Calculated properties

* monoclinic Cu3In2GaSe6(20-1) (C2, monoclinic): DFT-r2SCAN E_surf 0.41 J/m2
* rhombohedral Hg2TeS(11-23) (R3m, rhombohedral): r2SCAN+rVV10 E_surf 0.29 J/m2
* orthorhombic Mg(N3)2(001) (Fddd, orthorhombic): DFT-r2SCAN E_surf 0.04 J/m2
* Sc2Ir3Al (Cmmm), (100) surface: DFT-r2SCAN E_surf 2.17 J/m2
* tetragonal LaCoGe3(110) (I4mm, tetragonal), no spin: DFT-r2SCAN E_surf 1.18 J/m2
* orthorhombic BiInO3(100) (Pna21, orthorhombic): DFT-r2SCAN E_surf 0.92 J/m2
* orthorhombic DyGaO3(120) (Pnma, orthorhombic): DFT-r2SCAN E_surf 1.59 J/m2
* orthorhombic Na3Cd2In9(112) (Immm, orthorhombic): r2SCAN+rVV10 (remark: perhaps lowered by a distortion) E_surf 0.67 J/m2
* Y3Ge7 (Cmmm), (061) surface: DFT-r2SCAN E_surf 0.70 J/m2
* BaZn2O3 (Cmc21), (100) surface: DFT-PBEsol E_surf 0.77 J/m2
* yavapaiite-type BaHf(PO4)2(201): DFT-r2SCAN E_surf 0.84 J/m2
* C6O2N4F6 (P21/c), (11-1) surface: r2SCAN+rVV10 E_surf 0.12 J/m2
* tetragonal Sn5SbTe4(001) (I4/mmm, tetragonal): DFT-r2SCAN E_surf 0.18 J/m2
* mullite-type Bi2Ga2Al2O9(201): DFT-r2SCAN E_surf 1.15 J/m2
* tetragonal Pb2IClF2(001) (P4mm, tetragonal): r2SCAN+rVV10 E_surf 0.22 J/m2
* hexagonal ZrTi2(10-11) (P6/mmm, hexagonal): DFT-r2SCAN E_surf 1.84 J/m2
* tetragonal Mg2NiIn8(112) (P4/mmm, tetragonal), no spin: DFT-r2SCAN E_surf 0.52 J/m2
* triplite (Mn2(PO4)F), (100) surface: r2SCAN+U E_surf 0.75 J/m2
* tetragonal MgCdSe2(100) (P-4m2, tetragonal): DFT-r2SCAN E_surf 0.46 J/m2
* Li6Mg (R-3), (4-3-11) surface: DFT-r2SCAN E_surf 0.56 J/m2
* monoclinic ZnSnSbP(11-1) (Cc, monoclinic): DFT-r2SCAN E_surf 0.61 J/m2
* monoclinic ZnTiNb2O8(111) (P2, monoclinic): DFT-r2SCAN E_surf 1.11 J/m2
* tetragonal Gd2AsO5(110) (P4/n, tetragonal): DFT-r2SCAN E_surf 1.00 J/m2
* orthorhombic MgZnS2(110) (Pna21, orthorhombic): r2SCAN+rVV10 E_surf 0.66 J/m2
* cubic Pr12MgNi6(411) (Im-3, cubic), no spin: DFT-r2SCAN E_surf 1.00 J/m2
* hexagonal Sr2Au6Ge3(10-10) (P-62m, hexagonal): DFT-r2SCAN E_surf 0.73 J/m2
* rhombohedral Bi3O3S(11-23) (R-3, rhombohedral): DFT-r2SCAN (remark: perhaps lowered by a distortion) E_surf 0.26 J/m2
* tetragonal Li3Pd4Sb(103) (I4/mmm, tetragonal): DFT-r2SCAN E_surf 1.07 J/m2
* tetragonal MnCoSi4(110) (I4/m, tetragonal): DFT-r2SCAN E_surf 1.20 J/m2
* hexagonal Zr9Re4P(11-20) (P63/mmc, hexagonal): DFT-r2SCAN E_surf 1.97 J/m2
* Al(111): DFT-r2SCAN E_surf 0.94 J/m2 [expt.: Al (Fm-3m): mean surface energy 0.98 J/m² (solid-vapor surface)]
* orthorhombic Ba2UN3(010) (Cmme, orthorhombic): DFT-r2SCAN E_surf 0.45 J/m2